When YOI in R-3m (-2.4% biaxial strain in the (0001) plane) is calculated with v2-sregTM, the calculated E_gap is 2.00 eV.